First-principles data

Task: estimate the transition-state theory with Eckart tunneling on ωB97M-V//ωB97X-D3(BJ) result for the gas-phase silylation Ti(CH3)2Cp2 + SiH4 → Ti(SiH3)(CH3)Cp2 + CH4 (remark: not checked against measurements).
Answer: log10 of the rate constant in cm³ molecule⁻¹ s⁻¹ (100 °C, high-pressure limit) -32.1, log10 of the rate constant in cm³ molecule⁻¹ s⁻¹ (200 °C, high-pressure limit) -28.5, log10 of the rate constant in cm³ molecule⁻¹ s⁻¹ (300 °C, high-pressure limit) -26.0 and log10 of the rate constant in cm³ molecule⁻¹ s⁻¹ (400 °C, high-pressure limit) -24.3

Q: What does transition-state theory with Eckart tunneling on r2SCAN-D4//ωB97X-D3(BJ) give for the gas-phase formation of WH2(O)2 and HCl from WH(O)2Cl and H2 by protonolysis (remark: the same calculation in ωB97M-V missed its lab check on rates)?
A: The log10 of the rate constant in cm³ molecule⁻¹ s⁻¹ (100 °C, high-pressure limit) is -30.4, the log10 of the rate constant in cm³ molecule⁻¹ s⁻¹ (200 °C, high-pressure limit) is -26.5, the log10 of the rate constant in cm³ molecule⁻¹ s⁻¹ (300 °C, high-pressure limit) is -23.9 and the log10 of the rate constant in cm³ molecule⁻¹ s⁻¹ (400 °C, high-pressure limit) is -22.2.

Q: What does transition-state theory with Eckart tunneling on ωB97M-V//ωB97X-D3(BJ) give for the gas-phase protolysis WF6 + CH3CH2OH → W(CH3CH2O)F5 + HF (remark: this method missed its lab check on rates)?
A: The log10 of the rate constant in cm³ molecule⁻¹ s⁻¹ (100 °C, high-pressure limit) is -21.9, the log10 of the rate constant in cm³ molecule⁻¹ s⁻¹ (200 °C, high-pressure limit) is -20.4, the log10 of the rate constant in cm³ molecule⁻¹ s⁻¹ (300 °C, high-pressure limit) is -19.4 and the log10 of the rate constant in cm³ molecule⁻¹ s⁻¹ (400 °C, high-pressure limit) is -18.6.

Q: What does transition-state theory with Eckart tunneling on PW6B95-D3(BJ)//ωB97X-D3(BJ) give for the gas-phase ligand exchange Mo((CH3)3CN)2(N(CH3)2)2 + SiH2Cl2 → MoH((CH3)3CN)2(N(CH3)2) + SiHCl2N(CH3)2 (remark: not checked against measurements; overstated, as the saddle lies below the reactants)?
A: The log10 of the rate constant in cm³ molecule⁻¹ s⁻¹ (100 °C, high-pressure limit) is -16.3, the log10 of the rate constant in cm³ molecule⁻¹ s⁻¹ (200 °C, high-pressure limit) is -16.5, the log10 of the rate constant in cm³ molecule⁻¹ s⁻¹ (300 °C, high-pressure limit) is -16.6 and the log10 of the rate constant in cm³ molecule⁻¹ s⁻¹ (400 °C, high-pressure limit) is -16.7.

Q: What does transition-state theory with Eckart tunneling on ωB97M-V//ωB97X-D3(BJ) give for the gas-phase protolysis RuCp2 + PH3 → Ru(PH2)Cp + CpH (remark: this method missed its lab check on rates; another path may be far faster)?
A: The log10 of the rate constant in cm³ molecule⁻¹ s⁻¹ (100 °C, high-pressure limit) is -42.6, the log10 of the rate constant in cm³ molecule⁻¹ s⁻¹ (200 °C, high-pressure limit) is -36.1, the log10 of the rate constant in cm³ molecule⁻¹ s⁻¹ (300 °C, high-pressure limit) is -32.0 and the log10 of the rate constant in cm³ molecule⁻¹ s⁻¹ (400 °C, high-pressure limit) is -29.0.

Task: estimate the transition-state theory with Eckart tunneling on PW6B95-D3(BJ)//ωB97X-D3(BJ) result for the gas-phase formation of MoO(CH3O)3Cl and HCl from MoO(CH3O)2Cl2 and CH3OH by protonolysis (remark: the same calculation in ωB97M-V missed its lab check on rates).
Answer: log10 of the rate constant in cm³ molecule⁻¹ s⁻¹ (100 °C, high-pressure limit) -15.2, log10 of the rate constant in cm³ molecule⁻¹ s⁻¹ (200 °C, high-pressure limit) -15.0, log10 of the rate constant in cm³ molecule⁻¹ s⁻¹ (300 °C, high-pressure limit) -14.9 and log10 of the rate constant in cm³ molecule⁻¹ s⁻¹ (400 °C, high-pressure limit) -14.8

Q: What does transition-state theory with Eckart tunneling on ωB97M-V//ωB97X-D3(BJ) give for the gas-phase ligand-exchange reaction SiHCl(CH3)2 + BH3 → SiH2ClCH3 + BH2CH3 (remark: not checked against measurements)?
A: The log10 of the rate constant in cm³ molecule⁻¹ s⁻¹ (100 °C, high-pressure limit) is -22.0, the log10 of the rate constant in cm³ molecule⁻¹ s⁻¹ (200 °C, high-pressure limit) is -20.4, the log10 of the rate constant in cm³ molecule⁻¹ s⁻¹ (300 °C, high-pressure limit) is -19.3 and the log10 of the rate constant in cm³ molecule⁻¹ s⁻¹ (400 °C, high-pressure limit) is -18.5.

Q: What does transition-state theory with Eckart tunneling on PW6B95-D3(BJ)//ωB97X-D3(BJ) give for gas-phase silyl group transfer between WOCl4 and Si2Cl6 producing WO(SiCl3)Cl3 and SiCl4 (remark: not checked against measurements)?
A: The log10 of the rate constant in cm³ molecule⁻¹ s⁻¹ (100 °C, high-pressure limit) is -41.2, the log10 of the rate constant in cm³ molecule⁻¹ s⁻¹ (200 °C, high-pressure limit) is -35.8, the log10 of the rate constant in cm³ molecule⁻¹ s⁻¹ (300 °C, high-pressure limit) is -32.3 and the log10 of the rate constant in cm³ molecule⁻¹ s⁻¹ (400 °C, high-pressure limit) is -29.8.

Q: What does transition-state theory with Eckart tunneling on PW6B95-D3(BJ)//ωB97X-D3(BJ) give for the ligand exchange Ta(N(CH3)2)5 + SiH2Cl2 → Ta(N(CH3)2)4Cl + SiH2ClN(CH3)2 in the gas phase (remark: not checked against measurements; overstated, as the saddle lies below the reactants)?
A: The log10 of the rate constant in cm³ molecule⁻¹ s⁻¹ (100 °C, high-pressure limit) is -17.3, the log10 of the rate constant in cm³ molecule⁻¹ s⁻¹ (200 °C, high-pressure limit) is -17.2, the log10 of the rate constant in cm³ molecule⁻¹ s⁻¹ (300 °C, high-pressure limit) is -17.0 and the log10 of the rate constant in cm³ molecule⁻¹ s⁻¹ (400 °C, high-pressure limit) is -16.9.

Task: estimate the transition-state theory with Eckart tunneling on PBE0-D3(BJ)//ωB97X-D3(BJ) result for the gas-phase protolysis Pt(CH3)2(CO)2 + HCOOH → Pt(HCOO)(CH3)(CO)2 + CH4 (remark: the same calculation in ωB97M-V missed its lab check on rates).
Answer: log10 of the rate constant in cm³ molecule⁻¹ s⁻¹ (100 °C, high-pressure limit) -29.5, log10 of the rate constant in cm³ molecule⁻¹ s⁻¹ (200 °C, high-pressure limit) -26.3, log10 of the rate constant in cm³ molecule⁻¹ s⁻¹ (300 °C, high-pressure limit) -24.3 and log10 of the rate constant in cm³ molecule⁻¹ s⁻¹ (400 °C, high-pressure limit) -22.8

Task: estimate the transition-state theory with Eckart tunneling on PW6B95-D3(BJ)//ωB97X-D3(BJ) result for the gas-phase oxidative addition of CH3CH2I to Cu(acac) to give Cu(C2H5)(acac)I (acac: acetylacetonate) (remark: the same calculation in ωB97M-V missed its lab check on rates; overstated, as the saddle lies below the reactants; may be far slower at low pressure; backside and radical paths weren't searched).
Answer: log10 of the rate constant in cm³ molecule⁻¹ s⁻¹ (100 °C, high-pressure limit) -10.2, log10 of the rate constant in cm³ molecule⁻¹ s⁻¹ (200 °C, high-pressure limit) -11.1, log10 of the rate constant in cm³ molecule⁻¹ s⁻¹ (300 °C, high-pressure limit) -11.7 and log10 of the rate constant in cm³ molecule⁻¹ s⁻¹ (400 °C, high-pressure limit) -12.1

Q: What does transition-state theory with Eckart tunneling on ωB97M-V//ωB97X-D3(BJ) give for the gas-phase formation of SiCl(OCH3)3 and HCl from SiCl2(OCH3)2 and CH3OH by protonolysis (remark: this method missed its lab check on rates; part of the path wasn't followed, so the barrier may be higher)?
A: The log10 of the rate constant in cm³ molecule⁻¹ s⁻¹ (100 °C, high-pressure limit) is -23.4, the log10 of the rate constant in cm³ molecule⁻¹ s⁻¹ (200 °C, high-pressure limit) is -21.6, the log10 of the rate constant in cm³ molecule⁻¹ s⁻¹ (300 °C, high-pressure limit) is -20.3 and the log10 of the rate constant in cm³ molecule⁻¹ s⁻¹ (400 °C, high-pressure limit) is -19.5.